crystal & case & theory & remark & total spin moment in charge state -1 [μB] & nearest-neighbor distance of the As atom, to Ga, charge state -1 [Å] & intrinsic atomic orbital (IAO) partial charge of As in charge state -1 [e] \\
\hline
AsGaIn≡As• near Al2O3 on As-terminated In0.5Ga0.5As(001) & in In0.5Ga0.5As, 1.3 Å from the lower As-terminated In0.5Ga0.5As(001)/Al2O3 interface (no. 2) & hybrid DFT (HSE06) & one site in one model & 0.00 & 2.493 & -0.14 \\